Calculated properties

Task: estimate the HSE06 with spin–orbit coupling result for electrons as charge carriers in magnesium cadmium zinc oxide (MgCd2ZnO4) (Imma).
Answer: thermopower at 900 K for a doping level of 1e+18 cm⁻³ -444 uV/K, thermopower at 900 K for a doping level of 1e+19 cm⁻³ -251 uV/K and thermopower at 900 K for a doping level of 1e+20 cm⁻³ -93 uV/K

Q: What does r2SCAN with spin–orbit coupling give for holes in the valence band of MgSeO3·2H2O (P2_1/c) (remark: The holes are so heavy that they may hop rather than move in bands, which the calculation assumes)?
A: The thermopower at 300 K for a doping level of 1e+18 cm⁻³ is 709 uV/K, the thermopower at 300 K for a doping level of 1e+19 cm⁻³ is 510 uV/K, the thermopower at 300 K for a doping level of 1e+20 cm⁻³ is 315 uV/K and the thermopower at 300 K for a doping level of 1e+21 cm⁻³ is 139 uV/K.

Task: estimate the HSE06 with spin–orbit coupling result for holes in the valence band of copper cobalt platinum sulfide (CuCoPtS4) (Imma).
Answer: highest power factor normalised by the relaxation time at 300 K with a Seebeck coefficient of magnitude no less than 100 microvolts per K 11 ×10¹⁰ W/(m K² s)

Q: What does HSE06 with spin–orbit coupling give for holes in Cs3Bi (Fm-3m)?
A: The thermopower at 600 K for a doping level of 1e+18 cm⁻³ is 523 uV/K, the thermopower at 600 K for a doping level of 1e+19 cm⁻³ is 438 uV/K, the thermopower at 600 K for a doping level of 1e+20 cm⁻³ is 247 uV/K and the thermopower at 600 K for a doping level of 1e+21 cm⁻³ is 88 uV/K.

Task: estimate the r2SCAN+rVV10 result for Ba2Mn2Sb2O (P63/mmc).
Answer: rms atomic displacement of barium per Cartesian direction at 298 K 0.099 angstrom, rms atomic displacement of manganese per Cartesian direction at 298 K 0.097 angstrom, rms atomic displacement of antimony per Cartesian direction at 298 K 0.095 angstrom and rms atomic displacement of oxygen per Cartesian direction at 298 K 0.100 angstrom

Q: What does DFT (r2SCAN) give for BaSiTeO6 (P312)?
A: The Fröhlich coupling constant α for electrons is 2.67, the electron-polaron binding energy Eb is 152 meV, the electron effective mass including polaronic renormalisation is 0.98 mₑ and the ⟨ħω_LO⟩ is 55 meV.

Task: estimate the DFT (r2SCAN) result for MgZnS2 (I-42d) (at 300 K).
Answer: κL along a 14 W m-1 K-1, κL along b 14 W m-1 K-1 and lattice thermal conductivity κl in the c direction 15 W m-1 K-1

Task: estimate the DFT (r2SCAN) result for cobalt nickel silicide (CoNiSi4) (P4/mmm).
Answer: u_rms,∥c(Co, 298 K) 0.061 angstrom, rms thermal displacement of Co atoms normal to the c axis at 298 K 0.058 angstrom, u_rms,∥c(Ni, 298 K) 0.061 angstrom, rms thermal displacement of Ni atoms normal to the c axis at 298 K 0.064 angstrom, u_rms,∥c(Si, 298 K) 0.065 angstrom and rms thermal displacement of Si atoms normal to the c axis at 298 K 0.065 angstrom

Q: What does r2SCAN+U give for MgMnGe2O6 (C2/c) (remark: without LO-TO splitting)?
A: The maximum zone-center phonon frequency (no LO-TO splitting) is 837 cm⁻¹.

Q: What does r2SCAN+rVV10 give for C8H10CoN4O6S2 (P-1)?
A: The Co local moment is 2.53 μ_B.

Task: estimate the r2SCAN+rVV10 result for InAlAs2 (R3m).
Answer: u_rms,∥c(In, 298 K) 0.104 angstrom, rms thermal displacement of In atoms normal to the c axis at 298 K 0.108 angstrom, u_rms,∥c(Al, 298 K) 0.097 angstrom, rms thermal displacement of Al atoms normal to the c axis at 298 K 0.097 angstrom, u_rms,∥c(As, 298 K) 0.093 angstrom and rms thermal displacement of As atoms normal to the c axis at 298 K 0.096 angstrom

Q: What does DFT (r2SCAN) give for SrCu2SiS4 (I-42m) (remark: signs depend on the cell's orientation)?
A: The piezoelectric coefficient e14 is -0.26 C/m2 and the piezoelectric coefficient e36 is -0.32 C/m2.